Calculated properties

Zn$_{3}$Ni$_{2}$Ti$_{3}$ (space group P$\bar{6}$2m), in the unit cell of Ti$_{3}$Ni$_{2}$Au$_{3}$ by DFT (LDA) -> density of electronic states g(E) within roughly 0.2 eV on either side of the Fermi level 0.945 states/eV per atom
MnIrZrMg (space group F$\bar{4}$3m) by MS2 -> density of electronic states g(E) within roughly 0.2 eV on either side of the Fermi level 0.538 states/eV per atom, average Fermi velocity 3.326 10⁵ m/s, spin polarization ratio near the Fermi energy 7.76 %, largest local spin magnetic moment μ$_{spin}$ 3.737 Bohr magnetons
CaRh2 (space group Fd-3m) by DFT-r2SCAN -> density of electronic states g(E) within roughly 0.2 eV on either side of the Fermi level 1.014 states/eV per atom
ZrTaCN (space group P6$_{3}$mc), in the unit cell of TaNbCN by MS1 -> density of electronic states g(E) within roughly 0.2 eV on either side of the Fermi level 0.234 states/eV per atom
Hf2GeN (space group P63/mmc), +2.4% biaxial strain in the (0001) plane, other dimensions held by r2SCAN-L -> density of electronic states g(E) within roughly 0.2 eV on either side of the Fermi level 0.399 states/eV per atom, strain-induced change in total energy 18.39 meV/atom, average in-plane normal stress (+ tensile, − compressive) 7.949 GPa
ZnGaZr$_{6}$ (space group P$\bar{6}$m2) by LAK -> density of electronic states g(E) within roughly 0.2 eV on either side of the Fermi level 0.983 states/eV per atom
Cu$_{4}$Ni (space group I4/m), in the unit cell of TiCu$_{4}$ by r2SCAN+rVV10 -> density of electronic states g(E) within roughly 0.2 eV on either side of the Fermi level 0.445 states/eV per atom
La2Pt2Zn (space group Immm) by DFT-PBEsol -> density of electronic states g(E) within roughly 0.2 eV on either side of the Fermi level 0.705 states/eV per atom, Voigt–Reuss–Hill shear modulus 30.84 GPa, E$_{VRH}$ 84.13 GPa, ν (Hill average) 0.364, isotropic aggregate V$_{P}$ 3.613 km s⁻¹, speed of sound (shear waves, polycrystal) 1.670 km s⁻¹
NiNb (space group Pmma) by DFT-r2SCAN -> density of electronic states g(E) within roughly 0.2 eV on either side of the Fermi level 1.056 states/eV per atom, average Fermi velocity 3.137 10⁵ m/s, unscreened plasma energy averaged over polarisation directions 5.405 eV, ρ$_{0λ}$ averaged over transport directions 7.367 10⁻¹⁶ Ω m²
L12 Rh$_{3}$V, +1.5% [111] uniaxial strain by DFT-PBEsol -> density of electronic states g(E) within roughly 0.2 eV on either side of the Fermi level 0.595 states/eV per atom, average Fermi velocity 4.846 10⁵ m/s, strain-induced change in total energy 4.738 meV/atom, σ$_{uniaxial}$ (tensile > 0) 7.551 GPa
Ti2VGe2Si4 (space group C222) by DFT-r2SCAN -> density of electronic states g(E) within roughly 0.2 eV on either side of the Fermi level 0.330 states/eV per atom
WV$_{4}$Ti (space group F$\bar{4}$3m), -2% isotropic strain within the (001) plane by DFT-PBEsol -> density of electronic states g(E) within roughly 0.2 eV on either side of the Fermi level 1.394 states/eV per atom, strain-induced change in total energy 9.031 meV/atom, average in-plane normal stress (+ tensile, − compressive) -5.599 GPa
Zn$_{2}$Cu$_{2}$Ca (space group I4/mmm) by LDA (VWN) -> density of electronic states g(E) within roughly 0.2 eV on either side of the Fermi level 0.419 states/eV per atom
Nb$_{2}$TaB$_{6}$ (space group R$\bar{3}$m) by DFT-HSE06 -> density of electronic states g(E) within roughly 0.2 eV on either side of the Fermi level 0.289 states/eV per atom, Voigt–Reuss–Hill shear modulus 225.3 GPa, E$_{VRH}$ 545.7 GPa, C11 647.1 GPa, C12 127.9 GPa, C13 201.4 GPa
La$_{3}$SeS$_{2}$ (space group P$\bar{3}$m1), in the unit cell of Y$_{3}$SeS$_{2}$ by DFT-r2SCAN -> density of electronic states g(E) within roughly 0.2 eV on either side of the Fermi level 0.467 states/eV per atom, unscreened plasma energy averaged over polarisation directions 5.692 eV, basal-plane Drude plasma energy ħω_p 5.670 eV, c-axis Drude plasma frequency 5.734 eV, ρ$_{0λ}$ averaged over transport directions 12.15 10⁻¹⁶ Ω m², ab-plane ρ × λ 12.07 10⁻¹⁶ Ω m²
Ni$_{2}$WTi$_{3}$ (space group P4/mmm), in the unit cell of Ti$_{3}$WIr$_{2}$ by DFT-r2SCAN -> density of electronic states g(E) within roughly 0.2 eV on either side of the Fermi level 1.136 states/eV per atom, unscreened plasma energy averaged over polarisation directions 4.257 eV, basal-plane Drude plasma energy ħω_p 4.555 eV, c-axis Drude plasma frequency 3.586 eV, ρ$_{0λ}$ averaged over transport directions 8.650 10⁻¹⁶ Ω m², ab-plane ρ × λ 7.477 10⁻¹⁶ Ω m²
ZrSe (space group P4/nmm) by WC -> density of electronic states g(E) within roughly 0.2 eV on either side of the Fermi level 0.645 states/eV per atom
Zr3Mo (space group P4/nmm) by DFT-PBEsol (remark: doubtful) -> density of electronic states g(E) within roughly 0.2 eV on either side of the Fermi level 1.484 states/eV per atom
WSi3C4 (space group Amm2) by DFT-PBEsol -> density of electronic states g(E) within roughly 0.2 eV on either side of the Fermi level 0.426 states/eV per atom
ZnAsTe (space group Pmn21) by r2SCAN+rVV10 -> density of electronic states g(E) within roughly 0.2 eV on either side of the Fermi level 0.377 states/eV per atom
ZrY$_{2}$N$_{3}$ (space group P$\bar{3}$m1), external pressure of 4 GPa by DFT-r2SCAN -> density of electronic states g(E) within roughly 0.2 eV on either side of the Fermi level 0.180 states/eV per atom
MgV2S4 (space group C2/m), on the lattice of MgV2Se4 by DFT-PBEsol -> density of electronic states g(E) within roughly 0.2 eV on either side of the Fermi level 0.580 states/eV per atom, spin polarization ratio near the Fermi energy -13.14 %, largest local spin magnetic moment μ$_{spin}$ 0.153 Bohr magnetons
AgNb$_{2}$ (space group I4/mcm), in the unit cell of Nb$_{2}$Pd by HISS (remark: doubtful: the average over energy may be far from the value at the Fermi level itself, and can even change the other way) -> density of electronic states g(E) within roughly 0.2 eV on either side of the Fermi level 0.786 states/eV per atom
delta-AuSn (space group P63/mmc) by BLYP -> density of electronic states g(E) within roughly 0.2 eV on either side of the Fermi level 0.385 states/eV per atom, average Fermi velocity 10.59 10⁵ m/s
AlGaZr (space group P4/nmm) by r2SCAN-L -> density of electronic states g(E) within roughly 0.2 eV on either side of the Fermi level 0.415 states/eV per atom
NiRhV$_{6}$ (space group Pm$\bar{3}$) by WC -> density of electronic states g(E) within roughly 0.2 eV on either side of the Fermi level 1.042 states/eV per atom
In₂AlGaN₃Sb (space group Cm), using the In₂AlGaN₃As cell parameters by DFT (LDA) -> density of electronic states g(E) within roughly 0.2 eV on either side of the Fermi level 0.212 states/eV per atom
AgPdSr$_{2}$ (space group R3m) by DFT-r2SCAN -> density of electronic states g(E) within roughly 0.2 eV on either side of the Fermi level 0.618 states/eV per atom, average Fermi velocity 5.100 10⁵ m/s
Sc$_{2}$SbTe (space group R$\bar{3}$m) by DFT-r2SCAN -> density of electronic states g(E) within roughly 0.2 eV on either side of the Fermi level 0.525 states/eV per atom, average Fermi velocity 4.803 10⁵ m/s, unscreened plasma energy averaged over polarisation directions 4.070 eV, basal-plane Drude plasma energy ħω_p 4.211 eV, c-axis Drude plasma frequency 3.771 eV, ρ$_{0λ}$ averaged over transport directions 17.00 10⁻¹⁶ Ω m²
Mg5C (space group R-3m) by rVV10 -> density of electronic states g(E) within roughly 0.2 eV on either side of the Fermi level 0.487 states/eV per atom
Ta$_{2}$Si (ditantalum silicide) (space group I4/mcm) by LDA (VWN) -> density of electronic states g(E) within roughly 0.2 eV on either side of the Fermi level 0.574 states/eV per atom
Pb3Si2 (space group R-3m) by TM -> density of electronic states g(E) within roughly 0.2 eV on either side of the Fermi level 0.165 states/eV per atom